Q: What does one-shot HSE06 on r2SCAN+rVV10 orbitals and geometries give for a free-standing HfO2 slab (parent phase: monoclinic P21/c, orientation: (-111), cation layers: 5) (with 4 × (O replaced by NH) on each face per 44 Å² cell) (remark: not checked against measurements; sensitive to the arrangement of H)?
A: The ionization potential change ΔI compared with the bare slab (bulk valence band top to vacuum level, both faces averaged) is -2.39 eV.